Calculated properties

Q: What does detailed balance with unit sticking on optB88-vdW//rev-vdW-DF2 give for chd adsorbed on Al-terminated RuAl(100) (chd: 1,3-cyclohexadiene) (remark: the same calculation in rev-vdW-DF2 missed its lab check on binding energies)?
A: The log10 of the desorption rate constant in s⁻¹ (200 °C) is -0.8, the log10 of the desorption rate constant in s⁻¹ (300 °C) is 2.5 and the log10 of the desorption rate constant in s⁻¹ (400 °C) is 4.8.

Task: estimate the ωB97M-V//r2SCAN+rVV10 result for the reaction Al* + 3 F* + 2 Zn(C2H5)2(g) → AlF(C2H5)2(g) + 2 ZnF(C2H5)(g) at the added Al atom (originally bonded to 5 F) on α-AlF3(01-12) with a single AlF3 ad-unit (1.92 nm² cell) (remark: r2SCAN+rVV10 missed its lab check on which materials etch).
Answer: overall reaction energy per atom removed 4.67 eV

Task: estimate the CCSD(T)//ωB97X-D3(BJ) result for the gas-phase dissociative electron attachment e⁻ + Nb(O)H → NbH⁻ + O (remark: not checked against measurements; some of this molecule's thresholds have a large triples correction; a ground state's spin is unsure).
Answer: thermochemical threshold energy at 0 K 6.92 eV

Q: What does GGA-PBEsol give for HfO2 (polar orthorhombic Pca2₁) doped with Ca on 3.12% of the cation sublattice and charge-balanced by vacancies on 1.56% of O sites ((111) film at -3% biaxial strain, one quasi-random Hf31CaO63 cell, single domain, axis 1 the long one and 3 along the polarization as counted from fluorite) (remark: not checked against measurements)?
A: The piezoelectric constant e33 is -1.96 C/m², the piezoelectric constant e31 is -0.92 C/m², the piezoelectric constant e32 is -1.66 C/m², the piezoelectric constant e15 is -0.07 C/m² and the piezoelectric constant e24 is 0.72 C/m².

Q: What does r2SCAN+rVV10 give for perovskite SrTiO3 with 4 Sn for Ti in 8 formula units (one quasi-random cell, stress-free, space group Cc) (remark: not checked against measurements)?
A: The effective coordination number of Ti is 5.8, the largest displacement of Ti from its ideal site is 0.09 Å, the mean bond length of Sn is 2.040 Å, the shortest bond of Sn is 2.017 Å, the effective coordination number of Sn is 6 and the largest displacement of Sn from its ideal site is 0.02 Å.

Task: estimate the r2SCAN+rVV10//rev-vdW-DF2 result for CH3C(CH2)OH adsorbed on the Cu(111) surface (remark: the same calculation in rev-vdW-DF2 missed its lab check on binding energies).
Answer: harmonic free energy of adsorption at 10 Pa (200 °C) 0.38 eV, harmonic free energy of adsorption at 10 Pa (300 °C) 0.61 eV and harmonic free energy of adsorption at 10 Pa (400 °C) 0.85 eV

Q: What does scalar-relativistic r2SCAN give for the Co–Ge pair (neutral atoms, isolated) (lowest electronic state found, spin-unrestricted)?
A: The expectation value of S² (2 Å apart) is 1.50.

Q: What does harmonic transition-state theory on rev-vdW-DF2 give for scission of surface-bound Al(C2H5)Cl into surface-bound AlCl and C2H5 on the Al/Ni termination of NiAl(110) (remark: this method missed its lab check on barriers)?
A: The log10 of the forward rate constant in s⁻¹ (200 °C) is 4.8, the log10 of the forward rate constant in s⁻¹ (300 °C) is 6.1, the log10 of the forward rate constant in s⁻¹ (400 °C) is 7.0 and the log10 of the backward rate constant in s⁻¹ (300 °C, per site at unit coverages) is 11.0.